Computed values

| crystal | space group | case | theory | calculated width of the largest electronic gap close to E_F [eV] | calculated HOMO-LUMO gap [eV] |
|---|---|---|---|---|---|
| ordered WSe0.25Te1.75 | Cm | neutral antisite selenium on the tellurium sublattice (Se_{Te}) (site 3 of 7), 24-atom simulation cell | rVV10 | 0.703 | 0.703 |
| Nb2SrBa3O9 | P-3m1 | - | HSE | 4.467 | 4.467 |